Simulation summary

With PET-MAD-S 1.6 (machine-learned potential), we obtain for SrCa2F6 [I4/mmm] (+1% biaxial strain in the (001) plane) a V/N of 14.6 Å³/atom.
Calculations on tetragonal Al₅V₂ [P4/mbm, #127] with DFT-PBEsol yield a N(E) within ~0.4 eV of EF of 0.593 states/eV per atom.